α-aluminum(III) oxide (space group R-3c), Si_Al defect, charge 0, spin 1/2, about C3 symmetry, nucleus: Al with 6 O at 1.85 to 1.97 Å, 3.14 Å from the atom with the most spin, mean of 3 alike by PBEsol on HSE06 geometries (remark: this charge is never the stable one) => ²⁷Al quadrupolar coupling constant 1.81 MHz, site spin magnetisation (Voronoi-cell integration) 0.003 electrons
the third intermediate in the aqueous cleavage of the Si-N bond of Si(CH3)(NH2)2-NHSiH3 (a cluster model of SiCN) by HF2⁻, 3 further explicit waters, etchant at 1 mol/L, associative path; at this point: adduct by B3LYP-D4/C-PCM => length of the Si–N bond to the leaving group 2.176 Å, Si–F bond distance (new bond) 1.720 Å, new bond–leaving group bond angle 177 °
neutral Mo atom interacting with a neutral Bi atom in vacuum, lowest electronic state found, spin-unrestricted by scalar-relativistic r2SCAN => number of excess majority-spin electrons at a distance of 1 Å 1, number of excess majority-spin electrons at a distance of 1.1 Å 1, number of excess majority-spin electrons at a distance of 1.2 Å 1, number of excess majority-spin electrons at a distance of 1.3 Å 1, number of excess majority-spin electrons at a distance of 1.4 Å 1, number of excess majority-spin electrons at a distance of 1.5 Å 3
F on O's site in amorphous Ga-Zn oxide (Ga:Zn = 2:1), at an O site originally bonded to Ga at 1.89 Å, Ga at 1.93 Å, Ga at 1.96 Å by HSE (remark: a learned potential made the glass; not checked against measurements; one site in one model; includes a lasting rearrangement of the glass) => transition level ε(+/−) measured down from the CBM -0.02 eV
titanium monosilicide (space group Pnma), Si randomly substituted for Ti, 6.2 per 100 lattice sites, or 12% of the Ti sites, atoms at rest, averaged over directions by PBEsol + Kubo-Greenwood (remark: not checked against measurements; may be somewhat high, as the method gives the perfect crystal a resistivity too; the host has few or slow carriers, so it may be off severalfold; many defects may have changed form on relaxing) => electrical resistivity in the T → 0 limit 160 micro-ohm cm, residual resistivity per unit defect concentration 26 μΩ cm per % of sites
clean Cu(111) surface, inhibitor layer of trimethylamine (bound by NMe3 → C3H8N* + ½ H2), 1.48 nm² cell by RPBE//r2SCAN+rVV10 (remark: r2SCAN+rVV10 missed its lab check on layers' densities and losses; the full layer is unfavourable at 200 °C and 100 Pa; this layer may not form) => saturated surface coverage, with filling stopped when sites run out or the energy gain per further molecule is more than 0.5 eV below that of the first 2.7 molecules per nm²
AbBcA BaCcB structure of bilayer α-In2Se3 with octahedral sides in and tetrahedral sides out, sites lettered from the bottom, anions in capitals by optB86b-vdW (remark: not checked against measurements; a layer's own planes slip at some shifts, so it may keep its form only by symmetry) => VBM relative to the vacuum level above -5.195 eV, E_CBM − E_vac (top side) -4.666 eV
neutral Li atom interacting with a neutral S atom in vacuum, lowest electronic state found, relative to the separate atoms by scalar-relativistic r2SCAN (remark: not checked against measurements) => pair interaction energy at an interatomic distance of 0.25 Å 805.5 eV, pair interaction energy at an interatomic distance of 0.3 Å 568.5 eV, pair interaction energy at an interatomic distance of 0.35 Å 408.6 eV, pair interaction energy at an interatomic distance of 0.4 Å 296.7 eV, pair interaction energy at an interatomic distance of 0.45 Å 217.6 eV, pair interaction energy at an interatomic distance of 0.5 Å 161.3 eV
Ta2C (space group P-3m1), Si on C's site by PBEsol on r2SCAN geometries (remark: not checked against measurements) => solution energy of Si relative to bulk Si and diamond 3.98 eV
rutile TiO2 with 1 Ba for Ti and 2 Ta for Ti in 8 formula units, lowest arrangement found, stress-free, space group Cm by r2SCAN+rVV10 (remark: not checked against measurements; the rutile cell is probably only metastable; the rutile cell is partly reconstructed) => calculated VBM–CBM gap 3.26 eV
(0001) face of ruthenium with 25% of its hcp hollows filled by oxygen in a 2×2 superstructure, F atom (bonded to C; one of 6 alike) of intact adsorbed hexafluorobutadiene, coverage 0.99 per nm² by PBEsol ΔSCF on r2SCAN+rVV10 geometries (remark: its lab check passed, but had no case like this; at best metastable, as a reacted form is lower; a bond of the surface opens) => E_B(F 1s) (E_F = 0, calibrated to one experimental line) 685.38 eV
HfOF2 in the amorphous phase, reaction Hf* + 4 F* + 3 HCl(g) → Hf vacancy + HfFCl3(g) + 3 HF(g) at a top Hf atom (originally bonded to 6 F), 1.39 nm² cell by rev-vdW-DF2//r2SCAN+rVV10 (remark: r2SCAN+rVV10 missed its lab check on which materials etch; one site of one small amorphous model) => net reaction energy per atom removed 2.88 eV
free-standing brookite TiO2(001) slab with 6 cation layers, indexed on a 9.2 × 5.4 × 5.1 Å cell, with 5 HF taken up on each face per 50 Å² cell by one-shot HSE06 on r2SCAN+rVV10 orbitals and geometries (remark: not checked against measurements; some molecules are loosely bound and turn easily; sensitive to the arrangement of H) => ionisation energy minus that of the adsorbate-free film (taken from the bulk valence band edge, mean of both sides) 0.23 eV
polar orthorhombic HfO2 (space group 29) with a cation-site Ce fraction of 6.25%, stress-free, one quasi-random Hf30Ce2O64 cell, uniform polarization reversal through the tetragonal structure by HSE06 on r2SCAN+rVV10 geometries => calculated VBM–CBM gap (at the transition state) 4.19 eV
amorphous Ta2O5 surface bearing 4.7 OH groups per nm², butanethiol adsorbed, 1.27 nm² cell, gas at 10 Pa by transition-state theory on ωB97M-V//r2SCAN+rVV10 (remark: not checked against measurements; one patch of a glass that a learned potential made; the slab has a lower form) => log10 of the equilibrium site occupancy (fraction of sites) by the intact molecule at 250 °C, neglecting reactions -2.3
gas-phase negative-ion formation process GaBr + e⁻ → Br + Ga⁻ by PBE0-D3(BJ)//ωB97X-D3(BJ) (remark: not checked against measurements; an atom's spin-orbit lowering may be too small) => thermodynamic energy threshold E_thr at 0 K 3.84 eV